{"compound": "Pt₇Mg", "space_group": "No. 225", "method": "r²SCAN", "calculated band gap [eV]": 0.0}